First-principles data

With HSE06 (partly with r2SCAN force constants) + T-matrix, we obtain for Cr on the Zn site in ZnInGaO4 (space group R3m) (ordered configuration, +2 charge state, 2 unpaired spins) (remark: not checked against measurements; the defect's scattering is probably a little low; a charged defect's resonance can depend on the cell's size; leaves out scattering by the defect's spin or reorientation; the real, disordered material conducts heat much less well) a minimum resonant phonon-scattering frequency, sharp or broad, from the phase shifts δ(ω) of 2.5 THz.